isolated neutral Fe–Ba atom pair, lowest state identified, atoms colliding head-on, vs. initial relative kinetic energy | scalar-relativistic LDA (remark: not checked against measurements) | distance of closest approach at 1 eV 1.706 Å | distance of closest approach at 3 eV 1.632 Å | distance of closest approach at 10 eV 1.486 Å | distance of closest approach at 30 eV 1.301 Å | distance of closest approach at 100 eV 1.066 Å | distance of closest approach at 300 eV 0.853 Å
isolated neutral Mn–As atom pair, lowest state identified, atoms colliding head-on, vs. initial relative kinetic energy | scalar-relativistic ωB97M-V (remark: not checked against measurements) | distance of closest approach at 1000 eV 0.544 Å | distance of closest approach at 3000 eV 0.3841 Å
isolated neutral K–Sn atom pair, lowest state identified, atoms colliding head-on, vs. initial relative kinetic energy | scalar-relativistic LDA (remark: not checked against measurements) | distance of closest approach at 1000 eV 0.597 Å | distance of closest approach at 3000 eV 0.4043 Å
isolated neutral Ni–La atom pair, lowest state identified, atoms colliding head-on, vs. initial relative kinetic energy | scalar-relativistic PBE0 (remark: not checked against measurements) | distance of closest approach at 1000 eV 0.634 Å | distance of closest approach at 3000 eV 0.4552 Å
an isolated pair of neutral Mo and Pd atoms, lowest electronic state found, head-on collision, by centre-of-mass energy | scalar-relativistic ωB97M-V (remark: not checked against measurements) | distance of closest approach at 1 eV 1.950 Å | distance of closest approach at 3 eV 1.825 Å | distance of closest approach at 10 eV 1.614 Å | distance of closest approach at 30 eV 1.387 Å | distance of closest approach at 100 eV 1.137 Å | distance of closest approach at 300 eV 0.914 Å
isolated neutral Nb–Cs atom pair, lowest state identified, atoms colliding head-on, vs. initial relative kinetic energy | scalar-relativistic PBE0 (remark: not checked against measurements) | distance of closest approach at 1 eV 2.295 Å | distance of closest approach at 3 eV 2.112 Å | distance of closest approach at 10 eV 1.841 Å | distance of closest approach at 30 eV 1.573 Å | distance of closest approach at 100 eV 1.265 Å | distance of closest approach at 300 eV 0.980 Å
an isolated pair of neutral Rh and Au atoms, lowest electronic state found, head-on collision, by centre-of-mass energy | scalar-relativistic r²SCAN (remark: not checked against measurements) | distance of closest approach at 1 eV 1.948 Å | distance of closest approach at 3 eV 1.863 Å | distance of closest approach at 10 eV 1.692 Å | distance of closest approach at 30 eV 1.480 Å | distance of closest approach at 100 eV 1.217 Å | distance of closest approach at 300 eV 0.976 Å
isolated neutral Zn–Ba atom pair, lowest state identified, atoms colliding head-on, vs. initial relative kinetic energy | scalar-relativistic LDA (remark: not checked against measurements) | distance of closest approach at 1 eV 2.466 Å | distance of closest approach at 3 eV 2.108 Å | distance of closest approach at 10 eV 1.737 Å | distance of closest approach at 30 eV 1.433 Å | distance of closest approach at 100 eV 1.125 Å | distance of closest approach at 300 eV 0.884 Å
isolated neutral W–Tl atom pair, lowest state identified, atoms colliding head-on, vs. initial relative kinetic energy | scalar-relativistic ωB97M-V (remark: not checked against measurements; lacks spin-orbit coupling, which matters here) | distance of closest approach at 1 eV 2.198 Å | distance of closest approach at 3 eV 2.076 Å | distance of closest approach at 10 eV 1.843 Å | distance of closest approach at 30 eV 1.581 Å | distance of closest approach at 100 eV 1.283 Å
isolated neutral S–Pd atom pair, lowest state identified, atoms colliding head-on, vs. initial relative kinetic energy | scalar-relativistic ωB97M-V (remark: not checked against measurements) | distance of closest approach at 1 eV 1.676 Å | distance of closest approach at 3 eV 1.601 Å | distance of closest approach at 10 eV 1.447 Å | distance of closest approach at 30 eV 1.247 Å | distance of closest approach at 100 eV 1.004 Å | distance of closest approach at 300 eV 0.790 Å
isolated neutral As–I atom pair, lowest state identified, atoms colliding head-on, vs. initial relative kinetic energy | scalar-relativistic MP2 (remark: not checked against measurements) | distance of closest approach at 1 eV 1.971 Å | distance of closest approach at 3 eV 1.880 Å | distance of closest approach at 10 eV 1.700 Å | distance of closest approach at 30 eV 1.468 Å | distance of closest approach at 100 eV 1.170 Å | distance of closest approach at 300 eV 0.914 Å
an isolated pair of neutral Cr and Ge atoms, lowest electronic state found, head-on collision, by centre-of-mass energy | scalar-relativistic ωB97M-V (remark: not checked against measurements) | distance of closest approach at 1 eV 1.850 Å | distance of closest approach at 3 eV 1.713 Å | distance of closest approach at 10 eV 1.497 Å | distance of closest approach at 30 eV 1.265 Å | distance of closest approach at 100 eV 1.002 Å | distance of closest approach at 300 eV 0.763 Å
isolated neutral Cr–Cs atom pair, lowest state identified, atoms colliding head-on, vs. initial relative kinetic energy | scalar-relativistic r²SCAN (remark: not checked against measurements) | distance of closest approach at 1000 eV 0.618 Å | distance of closest approach at 3000 eV 0.4412 Å
isolated neutral H–Se atom pair, lowest state identified, atoms colliding head-on, vs. initial relative kinetic energy | scalar-relativistic r²SCAN (remark: not checked against measurements) | distance of closest approach at 1000 eV 0.1685 Å | distance of closest approach at 3000 eV 0.0873 Å
isolated neutral Rh–Sb atom pair, lowest state identified, atoms colliding head-on, vs. initial relative kinetic energy | scalar-relativistic ωB97M-V (remark: not checked against measurements) | distance of closest approach at 1 eV 1.918 Å | distance of closest approach at 3 eV 1.839 Å | distance of closest approach at 10 eV 1.680 Å | distance of closest approach at 30 eV 1.480 Å | distance of closest approach at 100 eV 1.219 Å | distance of closest approach at 300 eV 0.965 Å
isolated neutral N–Bi atom pair, lowest state identified, atoms colliding head-on, vs. initial relative kinetic energy | scalar-relativistic r²SCAN (remark: not checked against measurements; lacks spin-orbit coupling, which matters here) | distance of closest approach at 1 eV 1.560 Å | distance of closest approach at 3 eV 1.501 Å | distance of closest approach at 10 eV 1.372 Å | distance of closest approach at 30 eV 1.194 Å | distance of closest approach at 100 eV 0.944 Å | distance of closest approach at 300 eV 0.711 Å
isolated neutral Rh–Cs atom pair, lowest state identified, atoms colliding head-on, vs. initial relative kinetic energy | scalar-relativistic LDA (remark: not checked against measurements) | distance of closest approach at 1000 eV 0.719 Å | distance of closest approach at 3000 eV 0.520 Å
an isolated pair of neutral F and Fe atoms, lowest electronic state found, head-on collision, by centre-of-mass energy | scalar-relativistic LDA (remark: not checked against measurements) | distance of closest approach at 1 eV 1.251 Å | distance of closest approach at 3 eV 1.214 Å | distance of closest approach at 10 eV 1.122 Å | distance of closest approach at 30 eV 0.970 Å | distance of closest approach at 100 eV 0.749 Å | distance of closest approach at 300 eV 0.562 Å
isolated neutral H–O atom pair, lowest state identified, atoms colliding head-on, vs. initial relative kinetic energy | scalar-relativistic ωB97M-V (remark: not checked against measurements) | distance of closest approach at 1000 eV 0.0765 Å
isolated neutral P–Pd atom pair, lowest state identified, atoms colliding head-on, vs. initial relative kinetic energy | scalar-relativistic Hartree-Fock (remark: not checked against measurements) | distance of closest approach at 1000 eV 0.542 Å | distance of closest approach at 3000 eV 0.3699 Å
isolated neutral Si–Zn atom pair, lowest state identified, atoms colliding head-on, vs. initial relative kinetic energy | scalar-relativistic MP2 (remark: not checked against measurements) | distance of closest approach at 1 eV 1.814 Å | distance of closest approach at 3 eV 1.667 Å | distance of closest approach at 10 eV 1.431 Å | distance of closest approach at 30 eV 1.169 Å | distance of closest approach at 100 eV 0.895 Å | distance of closest approach at 300 eV 0.687 Å
isolated neutral Mg–Lu atom pair, lowest state identified, atoms colliding head-on, vs. initial relative kinetic energy | scalar-relativistic Hartree-Fock (remark: not checked against measurements) | distance of closest approach at 1 eV 2.506 Å | distance of closest approach at 3 eV 2.119 Å | distance of closest approach at 10 eV 1.690 Å | distance of closest approach at 30 eV 1.346 Å | distance of closest approach at 100 eV 1.019 Å | distance of closest approach at 300 eV 0.754 Å
isolated neutral Si–I atom pair, lowest state identified, atoms colliding head-on, vs. initial relative kinetic energy | scalar-relativistic r²SCAN (remark: not checked against measurements) | distance of closest approach at 1000 eV 0.562 Å | distance of closest approach at 3000 eV 0.3767 Å
isolated neutral Ti–V atom pair, lowest state identified, atoms colliding head-on, vs. initial relative kinetic energy | scalar-relativistic ωB97M-V (remark: not checked against measurements) | distance of closest approach at 1000 eV 0.4947 Å | distance of closest approach at 3000 eV 0.3312 Å
an isolated pair of neutral O and La atoms, lowest electronic state found, head-on collision, by centre-of-mass energy | scalar-relativistic CCSD(T) (remark: not checked against measurements; less sure, as one determinant describes the pair poorly; the basis may hold a barely bound electron too tightly) | distance of closest approach at 3000 eV 0.3123 Å
isolated neutral Zn–I atom pair, lowest state identified, atoms colliding head-on, vs. initial relative kinetic energy | scalar-relativistic PBE0 (remark: not checked against measurements) | distance of closest approach at 1 eV 1.956 Å | distance of closest approach at 3 eV 1.842 Å | distance of closest approach at 10 eV 1.634 Å | distance of closest approach at 30 eV 1.393 Å | distance of closest approach at 100 eV 1.115 Å | distance of closest approach at 300 eV 0.884 Å
isolated neutral Ti–Ir atom pair, lowest state identified, atoms colliding head-on, vs. initial relative kinetic energy | scalar-relativistic Hartree-Fock (remark: not checked against measurements; lacks spin-orbit coupling, which matters here) | distance of closest approach at 3 eV 1.795 Å | distance of closest approach at 10 eV 1.523 Å | distance of closest approach at 30 eV 1.304 Å | distance of closest approach at 100 eV 1.065 Å
an isolated pair of neutral Nb and Mo atoms, lowest electronic state found, head-on collision, by centre-of-mass energy | scalar-relativistic Hartree-Fock (remark: not checked against measurements) | distance of closest approach at 3 eV 1.926 Å | distance of closest approach at 10 eV 1.598 Å | distance of closest approach at 30 eV 1.365 Å | distance of closest approach at 100 eV 1.123 Å | distance of closest approach at 300 eV 0.907 Å | distance of closest approach at 1000 eV 0.667 Å
isolated neutral Mn–Ag atom pair, lowest state identified, atoms colliding head-on, vs. initial relative kinetic energy | scalar-relativistic r²SCAN (remark: not checked against measurements) | distance of closest approach at 1 eV 1.922 Å | distance of closest approach at 3 eV 1.797 Å | distance of closest approach at 10 eV 1.584 Å | distance of closest approach at 30 eV 1.339 Å | distance of closest approach at 100 eV 1.055 Å | distance of closest approach at 300 eV 0.819 Å
isolated neutral Ti–Ni atom pair, lowest state identified, atoms colliding head-on, vs. initial relative kinetic energy | scalar-relativistic CCSD(T) (remark: not checked against measurements) | distance of closest approach at 1000 eV 0.512 Å | distance of closest approach at 3000 eV 0.3496 Å
isolated neutral H–Rb atom pair, lowest state identified, atoms colliding head-on, vs. initial relative kinetic energy | scalar-relativistic MP2 (remark: not checked against measurements) | distance of closest approach at 1 eV 1.539 Å | distance of closest approach at 3 eV 1.363 Å | distance of closest approach at 10 eV 1.057 Å | distance of closest approach at 100 eV 0.506 Å | distance of closest approach at 300 eV 0.3131 Å | distance of closest approach at 1000 eV 0.175 Å
isolated neutral Cr–Re atom pair, lowest state identified, atoms colliding head-on, vs. initial relative kinetic energy | scalar-relativistic r²SCAN (remark: not checked against measurements; lacks spin-orbit coupling, which matters here) | distance of closest approach at 1 eV 1.638 Å | distance of closest approach at 3 eV 1.553 Å | distance of closest approach at 10 eV 1.414 Å | distance of closest approach at 30 eV 1.250 Å | distance of closest approach at 100 eV 1.040 Å